Simulation summary

Crystal & Case & Method & Remark & Mean S-Hf ICOHP (added S bonded to 3 Hf) [eV] & Mean S-Hf bond order ICOBI (added S bonded to 3 Hf) \\
\hline
amorphous HfO$_2$ with 2.5 S-for-O substitutions per nm² on its originally clean surface & surface area of 1.20 nm² per cell & r²SCAN+rVV10 & a rebuilt layer, which a real surface needn't reach; from a provisional projection; one patch of a glass that a learned potential made & -3.61 & 0.62 \\